First-principles data

Crystal	Space group	Case	Functional	Remark	Result
rhombohedral VPbO2	No. 166	+1% axial strain in the [11-20] direction	LDA	-	DOS within ~0.2 eV of E_F 0.949 states/eV per atom; mean Fermi velocity ⟨v_F⟩ 2.223 10⁵ m/s; DOS spin polarization near E_F 89.79 %; largest atomic spin magnetic moment 1.668 μB
MgNi2Ga	P4/mmm	on the lattice of MgPt2Ga	BLYP	-	DOS within ~0.2 eV of E_F 0.575 states/eV per atom; mean Fermi velocity ⟨v_F⟩ 4.568 10⁵ m/s; largest atomic spin magnetic moment 0.000 μB
monoclinic InAl3N3Sb	No. 6	-	r2SCAN+SOC	-	DOS within ~0.2 eV of E_F 0.142 states/eV per atom
tetragonal TaNbMo6	No. 123	+2% equibiaxial strain in (100)	LDA	-	DOS within ~0.2 eV of E_F 0.513 states/eV per atom
tetragonal Y3ScCu4	No. 123	same cell size and shape as Y3ScIr4	r2SCAN+SOC	-	DOS within ~0.2 eV of E_F 0.573 states/eV per atom
orthorhombic Ti3Nb	No. 38	-	r2SCAN	-	DOS within ~0.2 eV of E_F 1.578 states/eV per atom; mean Fermi velocity ⟨v_F⟩ 2.626 10⁵ m/s; orientationally averaged unscreened plasma frequency 4.662 eV; directionally averaged resistivity–mean free path product 7.124 10⁻¹⁶ Ω m²
trigonal VHf2S3Se3	No. 156	-	optB88-vdW	-	DOS within ~0.2 eV of E_F 0.237 states/eV per atom; DOS spin polarization near E_F 79.86 %; largest atomic spin magnetic moment 1.236 μB
tetragonal Ru2IrNi2Al5	No. 99	-1.5% axial strain in the [100] direction	HSE06	-	DOS within ~0.2 eV of E_F 0.268 states/eV per atom
orthorhombic NbTaAl	No. 74	-	r2SCAN+SOC	-	DOS within ~0.2 eV of E_F 0.662 states/eV per atom
VNbMoP3	R3	-	SOGGA	-	DOS within ~0.2 eV of E_F 0.479 states/eV per atom
GeSi5C2	Pmm2	+1.2% uniaxial strain along [100]	r2SCAN	doubtful: the average over energy may be far from the value at the Fermi level itself, and can even change the other way	DOS within ~0.2 eV of E_F 0.035 states/eV per atom
orthorhombic La2InGa3Al4	No. 38	-	HSE06	-	DOS within ~0.2 eV of E_F 0.445 states/eV per atom
tetragonal LaRh2In2B	No. 123	-	SOGGA	-	DOS within ~0.2 eV of E_F 0.898 states/eV per atom
cubic Li2PtAl	No. 216	-	rev-vdW-DF2	-	DOS within ~0.2 eV of E_F 0.344 states/eV per atom; mean Fermi velocity ⟨v_F⟩ 8.495 10⁵ m/s
hexagonal AlGa	No. 187	same cell size and shape as MgGa	PBEsol+D3(BJ)+SOC	-	DOS within ~0.2 eV of E_F 0.437 states/eV per atom; mean Fermi velocity ⟨v_F⟩ 14.59 10⁵ m/s
hexagonal FeNiP	No. 189	shear strain of +1.8% between the [11-20] and [0001] directions	LDA	-	DOS within ~0.2 eV of E_F 0.715 states/eV per atom; DOS spin polarization near E_F -66.39 %; largest atomic spin magnetic moment 1.296 μB
Ag2LaPtGa	I4mm	-	AM05	-	DOS within ~0.2 eV of E_F 0.362 states/eV per atom
TiPt5P	P4/mmm	-	LDA	-	DOS within ~0.2 eV of E_F 0.621 states/eV per atom
tetragonal CsCo2P2	No. 139	+1.6% axial strain along [001] at fixed cross-section	HSE06	-	DOS within ~0.2 eV of E_F 0.191 states/eV per atom; strain energy E_s 1.305 meV atom⁻¹; applied uniaxial stress (σ > 0 for tension) 1.334 GPa
trigonal Si3Ge2Sn	No. 156	-1.6% axial strain in the [0001] direction	LDA	-	DOS within ~0.2 eV of E_F 0.055 states/eV per atom
Pt2Mo-type MoNi2	No. 71	-	HSE06	-	DOS within ~0.2 eV of E_F 0.452 states/eV per atom; mean Fermi velocity ⟨v_F⟩ 5.909 10⁵ m/s
orthorhombic PtPd3Ge2Si2	No. 38	same cell size and shape as PtNi3Ge2Si2	LDA	-	DOS within ~0.2 eV of E_F 0.197 states/eV per atom
Mo4W3Al	Pmmm	on the lattice of Ta4W3Al	WC	-	DOS within ~0.2 eV of E_F 0.843 states/eV per atom
rhombohedral Zr3C2	No. 166	same cell size and shape as Ta3C2	r2SCAN+rVV10	-	DOS within ~0.2 eV of E_F 0.365 states/eV per atom